| formula | space group | system | method | work function Φ [eV] |
|---|---|---|---|---|
| HfNbBC(111) surface | #63 | - | DFT (r2SCAN) | 3.86 |
| Zr7Nb6N15 | C2/m | (001) surface | DFT (r2SCAN) | 2.42 |
| Pt2Zn | Pnma | (001) surface | DFT (r2SCAN) | 4.94 |
| MgBeC(001) surface | #129 | - | r2SCAN+rVV10 | 2.36 |
| VReN₃(001) surface | #63 | - | DFT (r2SCAN) | 5.21 |
| Y₁₂Ga₃O₅(110) surface | #230 | - | DFT (r2SCAN) | 2.94 |
| SrNi2In3 | P6/mmm | (20-21) surface, no spin | DFT (r2SCAN) | 3.93 |
| CaPd₂Ga₂(103) surface | #129 | - | DFT (r2SCAN) | 3.92 |
| LuPa3N4 | R-3m | (01-18) surface | DFT (r2SCAN) | 2.33 |
| LaPd₂Pb(001) surface | #51 | - | DFT (r2SCAN) | 3.66 |
| Y₅Cu₂O₄(OH)₂Se₂S₂(0001) surface | #166 | - | r2SCAN+D4 | 1.56 |
| ZrPb₂(202̄1) surface | #180 | - | DFT (r2SCAN) | 3.90 |
| MnIrB(170) surface | #63 | - | DFT (r2SCAN) | 4.62 |
| ThMn₂B₂C(110) surface | #139 | - | DFT (r2SCAN) | 3.55 |
| TiNb4S4 | I4/m | (110) surface | DFT (r2SCAN) | 3.45 |
| IrPt₃Si₂(110) surface | #122 | - | DFT (r2SCAN) | 5.11 |
| YCdGaGe(011̄2) surface | #164 | - | DFT (r2SCAN) | 4.13 |
| YO(101̄4) surface | #166 | - | r2SCAN+rVV10 | 3.85 |
| Sc₄O₅(100) surface | #87 | - | DFT (r2SCAN) | 2.79 |
| CaLa2Ga | P4/mmm | (110) surface | DFT (r2SCAN) | 2.49 |
| Zr₂Ir₆B(111) surface | #225 | - | DFT (r2SCAN) | 5.22 |
| Ca3Hf5Zr2N10 | R-3m | (0001) surface | DFT (r2SCAN) | 3.30 |
| Ti2Ta2AlC3 | R-3m | (10-14) surface | DFT (r2SCAN) | 4.21 |
| Sc₆Cu₂O(103̄) surface | #14 | - | r2SCAN+rVV10 | 3.69 |